Calculated properties

We ran r²SCAN on v_{Si}^0 (next to 3 Pt) in hexagonal Mg4IrPtSi2 [P-6m2, No. 187] (32 atoms/cell) and found that its average nearest-neighbor outward relaxation at the defect site is 0.160 Å and its max. displacement of host atoms is 0.168 Å.
We ran r²SCAN on v_{Pd}^0 (site 1 of 3) in tetragonal Ba2MgPd4In3 [P-4m2, No. 115] (30 atoms/cell) and found that its average nearest-neighbor outward relaxation at the defect site is -0.141 Å and its max. displacement of host atoms is 0.160 Å.
We ran r²SCAN on a neutral S vacancy (site 3 of 4) in SrAs2S4 [P1] (35-atom cell) and found that its average nearest-neighbor outward relaxation at the defect site is 0.307 Å and its max. displacement of host atoms is 1.819 Å.
We ran r²SCAN on In_{Ti}^0 (site 2 of 3) in tetragonal Ti5AuIn4 [P4/mmm, No. 123] (40 atoms/cell) and found that its average nearest-neighbor outward relaxation at the defect site is 0.052 Å and its max. displacement of host atoms is 0.120 Å.
We ran r²SCAN on Zn_{Cd}^0 (site 2 of 4) in monoclinic Cd4ZnSTe4 [Cm, No. 8] (30 atoms/cell) and found that its average nearest-neighbor outward relaxation at the defect site is -0.149 Å and its max. displacement of host atoms is 0.172 Å.
When Zr_{Ge}^0 (9-fold site) in hexagonal ZrRh6Ge4 [P-6m2, No. 187] (33 atoms/cell) is calculated with r²SCAN, the average nearest-neighbor outward relaxation at the defect site is 0.076 Å and the max. displacement of host atoms is 0.176 Å.
When v_{Al}^0 (site 3 of 5) in tetragonal Zn3GaAl12 [P4/mmm, No. 123] (32 atoms/cell) is calculated with r²SCAN, the average nearest-neighbor outward relaxation at the defect site is -0.052 Å and the max. displacement of host atoms is 0.090 Å.
We ran GGA-PBEsol on v_{In}^0 (site 1 of 4) in triclinic In4Ga4P7As [P1, No. 1] (32 atoms/cell) and found that its average nearest-neighbor outward relaxation at the defect site is -0.464 Å and its max. displacement of host atoms is 0.802 Å.
When a neutral Ge-on-Cu antisite (site 2 of 2) in La2Cu3Ge [Fmmm] (36-atom cell) is calculated with r²SCAN, the average nearest-neighbor outward relaxation at the defect site is 0.003 Å and the max. displacement of host atoms is 0.047 Å.
When v_{Ir}^0 (site 2 of 3) in orthorhombic MoIr2Co [Amm2, No. 38] (32 atoms/cell) is calculated with GGA-PBEsol, the average nearest-neighbor outward relaxation at the defect site is -0.029 Å and the max. displacement of host atoms is 0.077 Å.
When a neutral Mo vacancy (8-fold site) in Mo5Cr4 [I4/mmm] (27-atom cell) is calculated with r²SCAN, the average nearest-neighbor outward relaxation at the defect site is -0.021 Å and the max. displacement of host atoms is 0.026 Å.
When v_{Ge}^0 (site 1 of 2) in tetragonal YIr4Ge6 [I-42m, No. 121] (33 atoms/cell) is calculated with r²SCAN, the average nearest-neighbor outward relaxation at the defect site is 0.120 Å and the max. displacement of host atoms is 0.344 Å.
We ran r²SCAN on v_{Ba}^0 in cubic Ba6HfO8 [Fm-3m, No. 225] (30 atoms/cell) and found that its average nearest-neighbor outward relaxation at the defect site is 0.190 Å and its max. displacement of host atoms is 0.207 Å.
We ran r²SCAN+D3(BJ) on v_{Pt}^0 (site 2 of 5) in trigonal Pt5SSe8Te [P3m1, No. 156] (45 atoms/cell) and found that its average nearest-neighbor outward relaxation at the defect site is 0.073 Å and its max. displacement of host atoms is 0.316 Å.
When v_{Sb}^0 (site 1 of 2) in triclinic In2AsSb [P1, No. 1] (32 atoms/cell) is calculated with r²SCAN, the average nearest-neighbor outward relaxation at the defect site is -0.221 Å and the max. displacement of host atoms is 0.672 Å.
We ran r²SCAN on a neutral Al-on-Ga antisite (site 2 of 7) in Ga7AlAsSb7 [R3m] (48-atom cell) and found that its average nearest-neighbor outward relaxation at the defect site is 0.012 Å and its max. displacement of host atoms is 0.015 Å.
When v_{Ag}^0 (next to 6 Ag and 6 Cu) in orthorhombic Ag6Cu5Al [Amm2, No. 38] (36 atoms/cell) is calculated with r²SCAN, the average nearest-neighbor outward relaxation at the defect site is -0.072 Å and the max. displacement of host atoms is 0.316 Å.
We ran r²SCAN on a neutral Co vacancy in CoPtZn2 [P4/mmm] (32-atom cell) and found that its average nearest-neighbor outward relaxation at the defect site is -0.023 Å and its max. displacement of host atoms is 0.025 Å.
When a neutral O vacancy (next to 3 La and 1 Zr) in La2ZrO5 [Cmcm] (32-atom cell) is calculated with r²SCAN, the average nearest-neighbor outward relaxation at the defect site is 0.045 Å and the max. displacement of host atoms is 0.096 Å.
We ran r²SCAN on v_{Si}^0 (site 1 of 3) in tetragonal La2RuNi3Si4 [P-4m2, No. 115] (30 atoms/cell) and found that its average nearest-neighbor outward relaxation at the defect site is 0.055 Å and its max. displacement of host atoms is 0.113 Å.
When v_{W}^0 (next to 4 Ta, 3 Ti and 1 W) in trigonal TiTaW2 [P-3m1, No. 164] (36 atoms/cell) is calculated with r²SCAN, the average nearest-neighbor outward relaxation at the defect site is -0.065 Å and the max. displacement of host atoms is 0.093 Å.
When v_{Ga}^0 (next to 1 As and 3 P) in triclinic In2Ga4P3As3 [P1, No. 1] (24 atoms/cell) is calculated with r²SCAN, the average nearest-neighbor outward relaxation at the defect site is -0.407 Å and the max. displacement of host atoms is 1.347 Å.
We ran r²SCAN on v_{S}^0 (site 1 of 3) in trigonal MgCd3S3Se [P3m1, No. 156] (32 atoms/cell) and found that its average nearest-neighbor outward relaxation at the defect site is -0.181 Å and its max. displacement of host atoms is 0.836 Å.
We ran r²SCAN on v_{Sn}^0 (site 3 of 4) in trigonal AuCu5Sn4Bi2 [P3m1, No. 156] (36 atoms/cell) and found that its average nearest-neighbor outward relaxation at the defect site is 0.058 Å and its max. displacement of host atoms is 0.091 Å.
When a neutral S-on-Se antisite (site 4 of 4) in In8TeS3Se4 [Pm] (32-atom cell) is calculated with r²SCAN+D3(BJ), the average nearest-neighbor outward relaxation at the defect site is -0.029 Å and the max. displacement of host atoms is 0.037 Å.
When U_{Ni}^0 (site 2 of 2) in C14 Laves phase UNi2 (36 atoms/cell) is calculated with GGA-PBEsol, the average nearest-neighbor outward relaxation at the defect site is 0.114 Å and the max. displacement of host atoms is 0.201 Å.
When a neutral Se-on-Sn antisite in Sn2PtSe6 [P-31m] (27-atom cell) is calculated with r²SCAN+rVV10, the average nearest-neighbor outward relaxation at the defect site is -0.022 Å and the max. displacement of host atoms is 0.029 Å.
When v_{Si}^0 (site 7 of 8) in monoclinic Pt5Ni3Si8 [Pm, No. 6] (32 atoms/cell) is calculated with r²SCAN, the average nearest-neighbor outward relaxation at the defect site is 0.012 Å and the max. displacement of host atoms is 0.120 Å.
We ran r²SCAN on a neutral N vacancy (next to 3 Hf and 3 Sc) in Sc4HfN4 [R-3m] (36-atom cell) and found that its average nearest-neighbor outward relaxation at the defect site is 0.055 Å and its max. displacement of host atoms is 0.061 Å.
We ran r²SCAN on Zn_{Mg}^0 (next to 8 Mg and 4 Zn) in monoclinic Mg5ZnIn2 [C2/m, No. 12] (32 atoms/cell) and found that its average nearest-neighbor outward relaxation at the defect site is -0.058 Å and its max. displacement of host atoms is 0.134 Å.
When Co_{Si}^0 (site 1 of 5) in monoclinic CoNi4Si10 [C2/m, No. 12] (45 atoms/cell) is calculated with r²SCAN, the average nearest-neighbor outward relaxation at the defect site is 0.165 Å and the max. displacement of host atoms is 0.199 Å.
We ran r²SCAN on v_{Zn}^0 (site 3 of 4) in trigonal MgHgZn4S6 [P3m1, No. 156] (36 atoms/cell) and found that its average nearest-neighbor outward relaxation at the defect site is 0.011 Å and its max. displacement of host atoms is 0.106 Å.